Computed values

CaLa₂VO₆ (R3̄, rhombohedral) by r²SCAN+U → site moments (V) 0.79 μB
FeSn₃Te (Pm3̄m, cubic) by r²SCAN+rVV10 → energy above hull 182 meV/atom, cohesive energy 3.50 eV/atom, density 7.38 g/cm³, formation energy with spin-orbit coupling 0.073 eV/atom
Ba₅Ti₂As₆ (Pbam, orthorhombic) by r²SCAN+rVV10 → volume 31.8 Å³ per atom
KRhNpSe₃ (P2₁/m, monoclinic) by r²SCAN+rVV10 → electrons per atom (filled shells, K 3p) 6.0, band centre from the Fermi level (filled shells, K 3p) -14.14 eV, electrons per atom (filled shells, Rh 4d) 8.1, band centre from the Fermi level (filled shells, Rh 4d) -2.62 eV, electrons per atom (filled shells, Np 6d) 2.2, electrons per atom (filled shells, Np 5f) 4.1
Ca₂Cu₂In (Immm, orthorhombic) by r2SCAN meta-GGA → unscreened plasma energy of free electrons 4.29 eV, least unscreened plasma energy over polarisations 3.02 eV, lowest plasmon 11.13 eV, plasmonic quality −ε1/ε2 at 633 nm 1.4, sunlight absorbed by an opaque piece 29 %, daylight through a 10 nm film 44 %
Na₂Si₃O₇ (C2/c, monoclinic) by r2SCAN meta-GGA → bulk modulus 112 GPa
ScPd7Si2 (I4/mmm) by r2SCAN meta-GGA → states at the Fermi level 0.27 per eV per atom
Sc₆As₃SeS₂ (C2/m, monoclinic) by r2SCAN meta-GGA → mean Bader basin volume (Sc) 11.0 Å³, mean Bader basin volume (As) 29.1 Å³, mean Bader basin volume (Se) 28.7 Å³, mean Bader basin volume (S) 26.4 Å³